First-principles data

[ωB97X-D3(BJ)] gas-phase SiH4 activation by Rh(CH2CHCH2)(CO)2 through oxidative addition to yield RhH(CH2CHCH2)(SiH3)(CO)2: activation entropy on the singlet pathway, T = 298 K, p = 1 bar, separated-reactant reference = -147.8 J/(mol K), zero-point contribution to the transition-state enthalpy relative to the separated reactants, singlet path = 6.8 kJ mol⁻¹
[ωB97X-D3(BJ)] ligand-exchange reaction (cod)PtH(CH3) + AlH3 → (cod)PtH2 + AlH2(CH3) in the gas phase, cod: 1,5-cyclooctadiene: singlet TS entropy with respect to the isolated reactants (step 1 of 2, 298 K, 1 bar) = -168.6 J/(mol K), ZPE(TS) − ΣZPE(separated reactants) for step 1 of 2 on the singlet path = 9.4 kJ mol⁻¹
[ωB97X-D3(BJ)] gas-phase GeH4 activation by MoCl4 through oxidative addition to yield MoH(GeH3)Cl4: activation entropy on the singlet pathway, T = 298 K, p = 1 bar, separated-reactant reference = -152.3 J/(mol K), zero-point contribution to the transition-state enthalpy relative to the separated reactants, singlet path = 7.6 kJ mol⁻¹
[ωB97X-D3(BJ)] the gas-phase ligand exchange Al(CH3)2Cl + TiCl4 → Al(CH3)Cl2 + Ti(CH3)Cl3: activation entropy on the singlet pathway, T = 298 K, p = 1 bar, separated-reactant reference = -168.0 J/(mol K), zero-point contribution to the transition-state enthalpy relative to the separated reactants, singlet path = 3.2 kJ mol⁻¹
[ωB97X-D3(BJ) (ωB97X-V for some structures)] gas-phase N2H4 activation by RuCl4 through oxidative addition to yield Ru(NH2)2Cl4 (remark: a ground state's spin is unsure; spin-contaminated): singlet TS entropy with respect to the isolated reactants (step 1 of 2, 298 K, 1 bar) = -165.2 J/(mol K), ZPE(TS) − ΣZPE(separated reactants) for step 1 of 2 on the singlet path = 8.7 kJ mol⁻¹
[ωB97X-D3(BJ)] gas-phase ligand exchange Ni(Me-amd)2 + AlH3 → NiH(Me-amd) + AlH2(Me-amd), Me-amd: N,N'-dimethylacetamidinate: triplet-path TS entropy, step 2 of 2, at 298 K and 1 bar with respect to infinitely separated reactants = -147.2 J/(mol K), ΔZPE‡ (triplet path, step 2 of 2, relative to separated reactants) = 12.1 kJ mol⁻¹
[ωB97X-D3(BJ)] ligand redistribution MoBr4(g) + BCl3(g) → MoBr3Cl(g) + BBrCl2(g): triplet-path TS entropy, step 2 of 2, at 298 K and 1 bar with respect to infinitely separated reactants = -160.3 J/(mol K), ΔZPE‡ (triplet path, step 2 of 2, relative to separated reactants) = 0.7 kJ mol⁻¹
[ωB97X-D3(BJ)] gas-phase ligand exchange MoH2(EtCp)2 + AlH3 → MoH3(EtCp) + AlH2(EtCp): singlet TS entropy with respect to the isolated reactants (step 2 of 2, 298 K, 1 bar) = -172.6 J/(mol K), ZPE(TS) − ΣZPE(separated reactants) for step 2 of 2 on the singlet path = 10.1 kJ mol⁻¹
[ωB97X-D3(BJ)] ligand redistribution NiCl2(g) + Al(C2H5)3(g) → Ni(C2H5)Cl(g) + Al(C2H5)2Cl(g): singlet TS entropy with respect to the isolated reactants (step 2 of 2, 298 K, 1 bar) = -186.4 J/(mol K), ZPE(TS) − ΣZPE(separated reactants) for step 2 of 2 on the singlet path = 9.0 kJ mol⁻¹
[ωB97X-D3(BJ)] the gas-phase reaction Hf(CH3O)(MeCp)2(CH3) + cyclo[OSiH2OSiH2OSiH2] → Hf(OSiH2OSiH2OSiH2CH3)(CH3O)(MeCp)2, second reactant: a molecular model of a siloxane ring of three Si; surface modeled: silica: activation entropy on the singlet pathway, T = 298 K, p = 1 bar, separated-reactant reference = -224.3 J/(mol K), zero-point contribution to the transition-state enthalpy relative to the separated reactants, singlet path = 10.0 kJ mol⁻¹
[ωB97X-D3(BJ)] insertion reaction NiCl2 + SiHCl → Ni(SiHCl2)Cl in the gas phase (remark: spin-contaminated): activation entropy on the singlet pathway, T = 298 K, p = 1 bar, separated-reactant reference = -159.5 J/(mol K), zero-point contribution to the transition-state enthalpy relative to the separated reactants, singlet path = 6.9 kJ mol⁻¹